DFT results

According to r2SCANh, Sr2Sc2Ag2TeSe5 in Cm, #8 (remark: doubtful: it includes the strain energy of another functional's geometry) has a mixing energy relative to SrScAgTe3 and SrScAgSe3 in the Cmcm structure of -3.540 meV atom⁻¹.
At the r2SCANh level, Sr2Sc2Ag2Te3Se3 in Amm2, #38 (remark: doubtful: it includes the strain energy of another functional's geometry) shows a mixing energy relative to SrScAgTe3 and SrScAgSe3 in the Cmcm structure of 17.01 meV atom⁻¹.